Simulation summary

Compound  Space group  System  Theory  Remark  Result
AgIrPt4Al8  P2/m  -  optPBE-vdW  -  electronic DOS in a window of about ±0.4 eV centered on the Fermi energy 0.277 states/eV per atom
BaScRhO6  P-31c  -2% biaxial strain in the (0001) plane  r²SCAN  doubtful: the average over energy may be far from the value at the Fermi level itself, and can even change the other way  electronic DOS in a window of about ±0.4 eV centered on the Fermi energy 0.579 states/eV per atom; spin polarization near E_F 31.49 %
FeSbO₄  I4₁md  spin-paired calculation  r²SCAN  -  electronic DOS in a window of about ±0.4 eV centered on the Fermi energy 0.519 states/eV per atom
Hf₂CoAl₃  P6₃/mmc  -  r²SCAN+SOC  -  net spin moment 0.3 μB per atom